First-principles data

Q: What does DFT-PBEsol give for SrTiO<sub>3</sub> (perovskite, 8 f.u. cell, 4 Ca in place of Sr) (one quasi-random cell, (110) film clamped to the lattice of SrRuO3, space group P1, pseudocubic axes a ≤ b) (remark: not checked against measurements; the perovskite cell's tilts and polarity may come from its cation order; functionals give different space groups; for one orientation of the dopants)?
A: The mean bond angle at the anions that join octahedra is 160.4 degrees and the largest deviation of a cell angle from 90° is 0.8 degrees.

Q: What does DFT (LDA) give for SrZrO<sub>3</sub> (perovskite, 8 f.u. cell, 4 Ca in place of Sr) (one quasi-random cell, stress-free, space group Pm, pseudocubic axes a ≤ b ≤ c) (remark: not checked against measurements; the perovskite cell's tilts and polarity may come from its cation order)?
A: The mean bond angle at the anions that join octahedra is 148.8 degrees and the largest deviation of a cell angle from 90° is 1.3 degrees.

Task: estimate the DFT (LDA) result for YAlO<sub>3</sub> perovskite (stress-free, space group Pnma, pseudocubic axes a ≤ b ≤ c) (remark: not checked against measurements).
Answer: mean bond angle at the anions that join octahedra 151.7 degrees and largest deviation of a cell angle from 90° 1.8 degrees

Task: estimate the r²SCAN+rVV10 result for SrTiO<sub>3</sub> (perovskite, 8 f.u. cell, 4 Ca in place of Sr) (one quasi-random cell, (111) film at 0% biaxial strain, space group P1, pseudocubic axes a ≤ b ≤ c) (remark: not checked against measurements; the perovskite cell's tilts and polarity may come from its cation order).
Answer: mean bond angle at the anions that join octahedra 161.2 degrees and largest deviation of a cell angle from 90° 0.4 degrees

Task: estimate the DFT (LDA) result for perovskite DyAlO3 (stress-free, space group Pnma, pseudocubic axes a ≤ b ≤ c) (remark: not checked against measurements).
Answer: mean bond angle at the anions that join octahedra 151.8 degrees and largest deviation of a cell angle from 90° 1.8 degrees

Task: estimate the DFT-PBEsol result for perovskite BaZrO3 (stress-free, space group I4/mcm, pseudocubic axes a ≤ b ≤ c) (remark: not checked against measurements; its symmetry isn't settled).
Answer: mean bond angle at the anions that join octahedra 172.9 degrees

Task: estimate the DFT (LDA) result for the Ruddlesden–Popper (RP) compound Ba<sub>2</sub>ZrO<sub>4</sub> (stress-free, space group P42/ncm, the ideal Ruddlesden-Popper cell's axes a ≤ b) (remark: not checked against measurements; functionals give different space groups).
Answer: mean bond angle at the anions that join octahedra 177.3 degrees

Q: What does DFT-PBEsol give for PrScO<sub>3</sub> perovskite (stress-free, space group Pnma, pseudocubic axes a ≤ b ≤ c) (remark: not checked against measurements)?
A: The mean bond angle at the anions that join octahedra is 146.6 degrees and the largest deviation of a cell angle from 90° is 2.0 degrees.